Simulation summary

r²SCAN+rVV10 predicts that orthorhombic FrRb<sub>2</sub>PtO<sub>2</sub> (Pnnm) has a CBM effective mass of 9.30 mₑ. r2SCAN predicts that Pb2ZnNpO8 (Cmmm) has a CBM effective mass of 1.70 mₑ. r²SCAN+rVV10 gives monoclinic KTl<sub>2</sub>SeF (P2<sub>1</sub>/m) a CBM effective mass of 0.47 mₑ. r²SCAN+U gives Sr2FeInO5 (Cmc21) a CBM effective mass of 14.00 mₑ. r2SCAN predicts that monoclinic Na<sub>2</sub>Rh<sub>2</sub>GeO<sub>6</sub> (C2/m) has a CBM effective mass of 2.50 mₑ. r2SCAN predicts that cubic BaPuO<sub>3</sub> has a CBM effective mass of 2.60 mₑ. r2SCAN predicts that C-type InP<sub>3</sub>O<sub>9</sub> has a CBM effective mass of 0.59 mₑ. r²SCAN+U+rVV10 predicts that monoclinic KSrTiBr<sub>6</sub> (Cc) has a CBM effective mass of 14.00 mₑ. r2SCAN predicts that hexagonal YN (P6<sub>3</sub>/mmc) has a CBM effective mass of 0.38 mₑ. r²SCAN+U predicts that Mn2PuO6 (Pnnm) has a CBM effective mass of 0.78 mₑ. r²SCAN+rVV10 predicts that tetragonal Tl<sub>6</sub>SCl<sub>4</sub> (P4/mnc) has a CBM effective mass of 0.38 mₑ. r²SCAN+rVV10 gives tetragonal Fr<sub>4</sub>RuO<sub>4</sub> (I4/m) a CBM effective mass of 16.00 mₑ. r²SCAN+rVV10 gives cubic K<sub>2</sub>SCl<sub>6</sub> (Fm-3m) a CBM effective mass of 0.49 mₑ. r²SCAN+U+rVV10 predicts that triclinic MoBrCl<sub>3</sub> (P-1) has a CBM effective mass of 4.50 mₑ. r2SCAN predicts that BaYMgNbO6 (P1) has a CBM effective mass of 2.70 mₑ. r²SCAN+rVV10 gives triclinic C<sub>28</sub>H<sub>30</sub>O<sub>2</sub>S<sub>2</sub> (P-1) a CBM effective mass of 1.80 mₑ. r²SCAN+U gives orthorhombic Sr<sub>4</sub>CoNbO<sub>8</sub> (Cmmm) a CBM effective mass of 0.63 mₑ. r²SCAN+rVV10 gives Li3VS4 (P-43m) a CBM effective mass of 2.60 mₑ. r2SCAN gives trigonal Cs<sub>3</sub>Pm(PO<sub>4</sub>)<sub>2</sub> (P-3m1) a CBM effective mass of 0.71 mₑ. r2SCAN gives SrPb2PuO6 (C2/m) a CBM effective mass of 12.00 mₑ. r²SCAN+rVV10 predicts that monoclinic Rb2Rh2USe6 (No. 12) has a CBM effective mass of 1.40 mₑ. r2SCAN gives orthorhombic Li<sub>2</sub>PtPoO<sub>6</sub> (Pnn2) a CBM effective mass of 0.71 mₑ. r2SCAN predicts that cubic Zn<sub>4</sub>P<sub>6</sub>ON<sub>12</sub> (I-43m) has a CBM effective mass of 0.99 mₑ. r²SCAN+rVV10 predicts that triclinic C<sub>6</sub>H<sub>8</sub>N<sub>10</sub>O<sub>10</sub> (P-1) has a CBM effective mass of 7.60 mₑ.